r²SCAN predicts that triclinic Th$_2$U$_2$Hf$_5$P$_{10}$ [P-1] has a volume of 21.5 Å3/atom.
r2SCAN+U, scaled to measurement predicts that trigonal Mg$_{11}$HgB$_{18}$O$_{39}$ [P3m1] has a r²SCAN+U emission energy E$_{em}$ of Mn²⁺ of 2.32 eV.
r2SCAN+U gives pyrochlore Cd$_2$Ta$_2$O$_7$ a shear elastic modulus of 94 GPa and a Young modulus of 239 GPa.
r²SCAN gives orthorhombic LaMn$_2$AsN [Cmcm] a shear elastic modulus of 71 GPa and a Young modulus of 172 GPa.